First-principles data

Cu₄LaY in #191 was studied in r2SCAN, from the elastic constants, where its longitudinal sound speed of a polycrystal equals 3.89 km/s, its shear sound speed of a polycrystal equals 1.61 km/s and its Debye temperature from the elastic constants equals 201 K.

Au₂ScY in #225 was studied in r2SCAN+rVV10, from the elastic constants, where its longitudinal sound speed of a polycrystal equals 3.64 km/s, its shear sound speed of a polycrystal equals 1.50 km/s and its Debye temperature from the elastic constants equals 182 K.